* Sc5Ge2Te2 (space group Cmce): DFT-PBEsol density 5.48 g/cm^3, ΔE vs. competing phases -5 meV/atom, density of states at the Fermi level 0.87 per eV per atom